DFT results

Within CCSD(T)//ωB97X-D3(BJ), the gas-phase dissociative electron attachment e⁻ + ZnMe(nPr) → ZnMe + nPr⁻ (remark: not checked against measurements) is found to have a thermochemical threshold energy at 0 K of 3.09 eV.

Within harmonic transition-state theory on optB88-vdW//rev-vdW-DF2, the elementary step *AlH<sub>3</sub>(N(CH<sub>3</sub>)<sub>3</sub>) → *AlH<sub>3</sub> + *N(CH<sub>3</sub>)<sub>3</sub> on the (111) surface of copper (remark: the same calculation in rev-vdW-DF2 missed its lab check on barriers; it probably has a faster way to split) is found to have a log10 of the forward rate constant in s⁻¹ (200 °C) of 6.3, a log10 of the forward rate constant in s⁻¹ (300 °C) of 7.5, a log10 of the forward rate constant in s⁻¹ (400 °C) of 8.4, a log10 of the backward rate constant in s⁻¹ (300 °C, per site at unit coverages) of 10.2 and a log10 of the reaction probability per collision from the gas (300 °C) of 0.0.

the gas-phase ion-pair formation e⁻ + Co(CO)2(NO)(OH2) → Co(CO)2(OH2)⁺ + NO⁻ + e⁻ was studied in ωB97M-V//ωB97X-D3(BJ) (remark: not checked against measurements; spin-contaminated), where its thermochemical threshold energy at 0 K equals 7.40 eV.

The reaction O-H* + Mo(NtBu)2(NMe2)2 → O-Mo(NtBu)(NHtBu)(NMe2)2* (Mo(NtBu)2(NMe2)2 = bis(tert-butylimido)bis(dimethylamido)molybdenum) on amorphous Al2O3 with 7.2 OH per nm² (2.22 nm² cell) was studied in rev-vdW-DF2//r²SCAN+rVV10 (remark: r2SCAN+rVV10 missed its lab check on barriers; a lower path may exist; a proton moves first, over the path's highest saddle; one patch of a glass that a learned potential made; the slab has a lower form), where its transition-state energy (relative to the separated reactants, after a proton's move) equals -1.30 eV and its transition-state energy of a proton's move on adsorption (relative to the separated reactants) equals -1.17 eV.